Within r2SCAN+rVV10, HfLi2Cs2Se4 [C222, #21] is found to have an average electron effective mass of 0.96 mₑ.

Pd2Fe [Immm, #71] was studied in DFT-r2SCAN, where its abs. cross section per particle volume (small sphere in water, 400–700 nm) equals 12 μm²/μm³ and its abs. cross section per particle volume (small sphere in water, 700–1350 nm) equals 4.5 μm²/μm³.